First-principles data

transition-state theory on HSE06-D3(BJ)//r2SCAN+rVV10 gives the reaction O-H* + Si2Cl6 → O-Si(SiCl3)Cl2* + HCl (first ligand exchange; SiCl3 = trichlorosilyl) on amorphous SiO$_2$ with 4.1 OH groups per square nanometer (A = 1.45 nm² per surface cell) (remark: r2SCAN+rVV10 missed its lab check on barriers; one patch of a glass that a learned potential made) a log10 of the rate constant of crossing the barrier in s⁻¹ (from the adsorbed state, 300 °C) of 3.4 and a log10 of the rate constant of crossing the barrier in s⁻¹ (from the adsorbed state, 400 °C) of 4.6.

transition-state theory on r2SCAN+rVV10 gives the reaction AsH3(g) → AsH2* + H* (dissociative adsorption) at the two atoms of one dimer (bare Si and bare Si) on clean Si(001)-2×1, strained by −1.5% in its plane (2.29 nm² cell) (remark: this method missed its lab check on barriers) a log10 of the rate constant of crossing the barrier in s⁻¹ (from the adsorbed state, 1000 °C) of 10.5.

transition-state theory on HSE06-D3(BJ)//r2SCAN+rVV10 gives the reaction Si3H8(g) → Si2H5* + SiH3* (dissociative adsorption; Si2H5 goes to the Ge atom and SiH3 to the Si atom) at the two atoms of one dimer (bare Si and bare Ge) on H/Si(001)-(2×1), H-covered everywhere but the reaction site (A = 2.36 nm² per surface cell) (remark: r2SCAN+rVV10 missed its lab check on barriers) a log10 of the rate constant of crossing the barrier in s⁻¹ (from the adsorbed state, 800 °C) of 10.9 and a log10 of the rate constant of crossing the barrier in s⁻¹ (from the adsorbed state, 1000 °C) of 11.2.

transition-state theory on HSE06-D3(BJ)//r2SCAN+rVV10 predicts that the reaction Si2H6(g) → SiH3* + SiH3* (dissociative adsorption; SiH3 goes to the P atom and SiH3 to the Si atom) at the two atoms of one dimer (bare Si and bare P) on H/Si(001)-(2×1), H-covered everywhere but the reaction site (A = 2.36 nm² per surface cell) (remark: r2SCAN+rVV10 missed its lab check on barriers) has a log10 of the rate constant of crossing the barrier in s⁻¹ (from the adsorbed state, 800 °C) of 10.0 and a log10 of the rate constant of crossing the barrier in s⁻¹ (from the adsorbed state, 1000 °C) of 10.4.

transition-state theory on HSE06-D3(BJ)//r2SCAN+rVV10 gives the etch step Br2(g) → Br (on 1 Hf) + Br (on 2 Hf and 1 O) (Br2 breaking its Br-Br bond) on clean surface of amorphous HfO$_2$ (surface area of 1.19 nm² per cell) (remark: not checked against measurements; a lower path may exist; one patch of a glass that a learned potential made) a log10 of the rate constant of crossing the barrier in s⁻¹ (from the start of the path, 25 °C) of 11.4, a log10 of the rate constant of crossing the barrier in s⁻¹ (from the start of the path, 250 °C) of 11.9 and a log10 of the rate constant of crossing the barrier in s⁻¹ (from the start of the path, 600 °C) of 12.1.

transition-state theory on ωB97M-V//r2SCAN+rVV10 gives the etch step HF(g) → F (on 1 Ga) + H (on 1 O) (HF splitting its H-F bond, starting over Ga and O) on a-InGaZnO$_4$ surface, OH coverage 6.9 nm⁻² (surface area of 1.16 nm² per cell) (remark: not checked against measurements; one patch of a glass that a learned potential made; the surface is metastable, as it has a lower form) a log10 of the rate constant of crossing the barrier in s⁻¹ (from the adsorbed state, 25 °C) of 7.7, a log10 of the rate constant of crossing the barrier in s⁻¹ (from the adsorbed state, 250 °C) of 9.8 and a log10 of the rate constant of crossing the barrier in s⁻¹ (from the adsorbed state, 600 °C) of 11.0.

transition-state theory on ωB97M-V//r2SCAN+rVV10 gives the reaction O-H* + AlMe2Cl → O-AlMeCl* + CH4 (first ligand exchange) on hydroxylated hexagonal La$_2$O$_3$(0001) (10.0 OH nm⁻²) (A = 1.20 nm² per surface cell) (remark: r2SCAN+rVV10 missed its lab check on barriers; a higher saddle may lie on the way; a lower path may exist) a log10 of the rate constant of crossing the barrier in s⁻¹ (from the adsorbed state, 100 °C) of -0.8, a log10 of the rate constant of crossing the barrier in s⁻¹ (from the adsorbed state, 200 °C) of 1.9, a log10 of the rate constant of crossing the barrier in s⁻¹ (from the adsorbed state, 300 °C) of 3.7 and a log10 of the rate constant of crossing the barrier in s⁻¹ (from the adsorbed state, 400 °C) of 4.9.

transition-state theory on rev-vdW-DF2//r2SCAN+rVV10 predicts that the reaction Cl* + H* → HCl(g) (recombinative desorption) at neighbouring atoms of two dimers in one row (Si-Cl and C-H) on otherwise uncovered silicon (001) surface with 2×1 periodicity (A = 2.36 nm² per surface cell) (remark: r2SCAN+rVV10 missed its lab check on barriers; a higher saddle may lie on the way; a state with two lone dangling bonds may have a lower, spin-polarized form; other bonds change too; the products lie above the transition state; the surface rearranged as it relaxed) has a log10 of the rate constant of crossing the barrier in s⁻¹ (400 °C) of -1.5, a log10 of the rate constant of crossing the barrier in s⁻¹ (600 °C) of 2.1, a log10 of the rate constant of crossing the barrier in s⁻¹ (800 °C) of 4.4 and a log10 of the rate constant of crossing the barrier in s⁻¹ (1000 °C) of 5.9.

transition-state theory on rev-vdW-DF2//r2SCAN+rVV10 gives the reaction NH2* → NH* + H* (decomposition of an adsorbed fragment; the group's H moves to a surface N atom that is three or more bonds from its site, and its N atom bonds to a surface Al atom that is two bonds from its site) at two bonded surface atoms (Al-NH2 and N-H) on AlN (10$\bar{1}$0) surface, otherwise clean (A = 1.23 nm² per surface cell) (remark: r2SCAN+rVV10 missed its lab check on barriers) a log10 of the rate constant of crossing the barrier in s⁻¹ (from an intermediate, 1100 °C) of 8.3, a log10 of the rate constant of crossing the barrier in s⁻¹ (from an intermediate, 1350 °C) of 9.0 and a log10 of the rate constant of crossing the barrier in s⁻¹ (from an intermediate, 1600 °C) of 9.6.

transition-state theory on rev-vdW-DF2//r2SCAN+rVV10 gives the reaction O-H* + MoO2Cl2 → O-MoO2Cl* + HCl (first ligand exchange) on OH-covered bixbyite Y$_2$O$_3$(111), bridging OH site density 3.1 per nm² (A = 1.94 nm² per surface cell) (remark: r2SCAN+rVV10 missed its lab check on barriers; a higher saddle may lie on the way; a lower path may exist) a log10 of the rate constant of crossing the barrier in s⁻¹ (from the adsorbed state, 100 °C) of -9.2, a log10 of the rate constant of crossing the barrier in s⁻¹ (from the adsorbed state, 200 °C) of -4.4, a log10 of the rate constant of crossing the barrier in s⁻¹ (from the adsorbed state, 300 °C) of -1.3 and a log10 of the rate constant of crossing the barrier in s⁻¹ (from the adsorbed state, 400 °C) of 0.8.

transition-state theory on r2SCAN+rVV10 gives the reaction H* + H* → H2(g) (recombinative desorption) at two bonded surface atoms (Al-H and N-H) on GaN (10$\bar{1}$0) surface, otherwise clean (A = 1.32 nm² per surface cell) (remark: this method missed its lab check on barriers) a log10 of the rate constant of crossing the barrier in s⁻¹ (700 °C) of 3.9, a log10 of the rate constant of crossing the barrier in s⁻¹ (900 °C) of 5.5 and a log10 of the rate constant of crossing the barrier in s⁻¹ (1100 °C) of 6.7.

transition-state theory on RPBE//r2SCAN+rVV10 gives the reaction O-H* + O-Hf(C5H5)(NMe2)2* → (O)2Hf(C5H5)(NMe2)* + HNMe2 (later ligand exchange; following O-H* + HfCp(NMe2)3 → O-Hf(C5H5)(NMe2)2* + HNMe2; the grafted Hf is bonded to two O and one OH of the surface) on hydroxylated m-ZrO$_2$(001) with 7.5 bridging OH groups per nm² (A = 1.07 nm² per surface cell) (remark: r2SCAN+rVV10 missed its lab check on barriers; the products lie above the transition state) a log10 of the rate constant of crossing the barrier in s⁻¹ (100 °C) of 8.0, a log10 of the rate constant of crossing the barrier in s⁻¹ (200 °C) of 9.0, a log10 of the rate constant of crossing the barrier in s⁻¹ (300 °C) of 9.7 and a log10 of the rate constant of crossing the barrier in s⁻¹ (400 °C) of 10.1.